Calculated properties

Tb2O3 on top of 4H-SiC | r²SCAN with hybrid band edges (remark: a learned potential made the glass; this method failed a lab check: barrier for electrons; 4f levels left out) | conduction band offset of Tb2O3 with respect to 4H-SiC -0.404 eV
film of Co(10-10) (P63/mmc) on SrHCl(001) (P4/nmm) | r²SCAN+rVV10 with HSE06 band edges (remark: this method failed a lab check: a barrier's change between two metals on one substrate) | electron barrier height 1.90 eV | hole barrier height 3.15 eV
TaPt2 on Ga2AsSb(001) | r²SCAN with HSE06 band edges (remark: this method failed its lab check) | electron barrier height 0.10 eV | hole barrier height 0.31 eV
Ru(0001)/Hf-terminated SrHfO3(010) | r²SCAN+rVV10 with HSE06 band edges | electron barrier height 2.55 eV
YAu/α-Ga2O3(0001) Schottky contact | r²SCAN with HSE06 band edges (remark: this method failed its lab check) | electron barrier height -0.52 eV | hole barrier height 5.14 eV
TiC(111) contact to 4H-SiC(000-1) with interstitial Cl at the interface, 3.05×10¹⁴/cm² | r2SCAN (remark: the cell has a built-in field; a lone dopant may differ; an idealized interface; this method failed its lab check on Si and Ge) | Schottky barrier height for electrons, φBn 0.72 eV | barrier height for hole injection from the contact 1.88 eV
film of Ti(0001) (P63/mmc) on Ga4GeO8(20-1) (C2/m) | r²SCAN+rVV10 with HSE06 band edges (remark: this method failed a lab check: a barrier's change between two metals on one substrate) | electron barrier height 0.41 eV | hole barrier height 3.83 eV
CuAu(101)/baddeleyite-type ZrO2(−111) | r²SCAN+rVV10 with HSE06 band edges | electron barrier height 1.73 eV
Er3Si5/Si(111) Schottky contact, with Ga segregation | r²SCAN with HSE06 band edges (remark: this method failed its lab check; 4f levels left out) | electron barrier height 0.68 eV | hole barrier height 0.44 eV
zinc replacing gallium at the HfN(111)-on-GaN(0001) interface, 2.85×10¹⁴/cm² | r2SCAN (remark: another sort of site lies lower; the cell has a built-in field; a lone dopant may differ; an idealized interface; this method failed its lab check on Si and Ge) | Schottky barrier height for electrons, φBn 1.47 eV | barrier height for hole injection from the contact 0.88 eV
RhSi/Si(001) Schottky contact, with P segregation | r²SCAN with HSE06 band edges (remark: this method failed its lab check) | electron barrier height 0.55 eV | hole barrier height 0.57 eV
Si0.6Ta0.4O1.6N0.4 on top of single-layer MoTe2 | r²SCAN with hybrid band edges (remark: a learned potential made the glass; this method failed its lab check) | conduction band offset of Si0.6Ta0.4O1.6N0.4 with respect to MoTe2 0.957 eV | valence band offset of MoTe2 with respect to Si0.6Ta0.4O1.6N0.4 3.138 eV
amorphous Ca2Ga2O5 on 4H-SiC | r²SCAN with hybrid band edges (remark: a learned potential made the glass; this method failed a lab check: barrier for electrons) | conduction band offset of Ca2Ga2O5 with respect to 4H-SiC -0.782 eV
Al0.9Y0.1O1.5 on top of single-layer MoS2 | r²SCAN with hybrid band edges (remark: a learned potential made the glass; this method failed its lab check) | conduction band offset of Al0.9Y0.1O1.5 with respect to MoS2 2.237 eV | valence band offset of MoS2 with respect to Al0.9Y0.1O1.5 2.722 eV
Pm-3m YB6(111) on Pnma SrZnO2(001) | r²SCAN+rVV10 with HSE06 band edges (remark: this method failed a lab check: a barrier's change between two metals on one substrate) | electron barrier height 0.26 eV | hole barrier height 3.60 eV
TiN(001)/Pb-terminated PbTiO3(100) | r²SCAN+rVV10 with HSE06 band edges | electron barrier height 0.45 eV
ErSi on AlGaSb2(110) | r²SCAN with HSE06 band edges (remark: this method failed a lab check: a barrier's change between two contacts on one III–V crystal; this method failed a lab check: a barrier's change between two nitrides or other such compounds on Si or Ge; 4f levels left out) | electron barrier height 0.21 eV | hole barrier height 0.64 eV
HfSi2/Si(110) Schottky contact, with Au segregation | r²SCAN with HSE06 band edges (remark: this method failed its lab check) | electron barrier height 0.54 eV | hole barrier height 0.58 eV
film of NbP(101) (I41md) on AlNbO4(110) (C2/m) | r²SCAN+rVV10 with HSE06 band edges (remark: this method failed a lab check: a barrier's change between two metals on one substrate) | electron barrier height 1.00 eV | hole barrier height 4.12 eV
YPt3 on β-Ga2O3(100) | r²SCAN with HSE06 band edges (remark: this method failed its lab check) | electron barrier height 0.75 eV | hole barrier height 3.43 eV
LaPb3/Ge(111) Schottky contact | r²SCAN with HSE06 band edges (remark: this method failed its lab check) | electron barrier height 0.44 eV | hole barrier height 0.21 eV
CuAu(101)/MgO(110) | r²SCAN+rVV10 with HSE06 band edges | electron barrier height 3.48 eV
Re(0001)/baddeleyite-type HfO2(001) | r²SCAN+rVV10 with HSE06 band edges | electron barrier height 1.85 eV
Si0.9Y0.1O1.95 on top of 4H-SiC | r²SCAN with hybrid band edges (remark: a learned potential made the glass; this method failed a lab check: barrier for electrons) | conduction band offset of Si0.9Y0.1O1.95 with respect to 4H-SiC 2.963 eV
CoAl(110) on Zr-ended CaZrO3(010) (orthorhombic perovskite structure) | r²SCAN+rVV10 with HSE06 band edges | electron barrier height 1.95 eV
CuSe2/InAlAs2(001) Schottky contact | r²SCAN with HSE06 band edges (remark: this method failed its lab check) | electron barrier height 0.67 eV | hole barrier height 0.69 eV
Eu/InAlP2(110) Schottky contact | r²SCAN with HSE06 band edges (remark: this method failed a lab check: a barrier's change between two contacts on one III–V crystal; this method failed a lab check: a barrier's change between two nitrides or other such compounds on Si or Ge) | electron barrier height 0.74 eV | hole barrier height 1.49 eV
ScNiSi/AlGaN2(0001) Schottky contact | r²SCAN with HSE06 band edges (remark: this method failed its lab check) | electron barrier height 1.50 eV | hole barrier height 2.68 eV
film of Tc(0001) (P63/mmc) on MgCl2(0001) (P-3m1) | r²SCAN+rVV10 with HSE06 band edges (remark: this method failed a lab check: a barrier's change between two metals on one substrate) | electron barrier height 1.76 eV | hole barrier height 5.25 eV
In0.7Ti0.3O1.65 on top of 4H-SiC | r²SCAN with hybrid band edges (remark: a learned potential made the glass; this method failed a lab check: barrier for electrons) | conduction band offset of In0.7Ti0.3O1.65 with respect to 4H-SiC -1.777 eV
LaZn4/AlN(0001) Schottky contact | r²SCAN with HSE06 band edges (remark: this method failed its lab check) | electron barrier height 2.22 eV | hole barrier height 3.39 eV
WNi4/AlGaAs2(110) Schottky contact | r²SCAN with HSE06 band edges (remark: this method failed its lab check) | electron barrier height 0.94 eV | hole barrier height 0.80 eV